First-principles data

| Crystal | Space group | Case | Functional | Remark | Result |
|---|---|---|---|---|---|
| Al<sub>2</sub>Ca<sub>3</sub>O<sub>6</sub> | I4/mmm, tetragonal | (101) facet, 7.2 Å film | r²SCAN+D4 | - | valence band maximum below the vacuum level 5.28 eV |
| HfSnSSe3 | - | neutral S-on-Sn antisite in a sheet, 24-atom cell | MS1 | doubtful | electron affinity χ 5.21 eV |